Formula  Space group  Method  Remark  E_f [eV/atom]
Ba2Sr2InGa3Al4  I4mm  HSE06  -  -0.41
N₃Ta₂Ti  Amm2  r2SCAN  -  -1.39
NaScCdF6  P3  PBEsol  -  -3.07
AlCuLa  P4/nmm  optB88-vdW  -  -0.36
Ba₄C₃F  Pm3̄m  SevenNet-0 (machine-learned potential)  -  0.14
N₂Zn  C2/m  r2SCAN  -  0.27
Co₃Ti₄W  P4/mmm  PBEsol  -  -0.31
Ba₆Ca₂SrZn₃  Cmm2  r2SCAN  -  -0.07
GaTiZr₄  P4/mmm  PBEsol  -  -0.16
AuCl₃Pb  Pm  r2SCAN  -  -0.87
C₂LaRu  Cmcm  optB88-vdW  doubtful: it includes the strain energy of another functional's geometry  -0.24
S₃Se₃WZr₂  P3m1  LDA  doubtful: it includes the strain energy of another functional's geometry  -1.10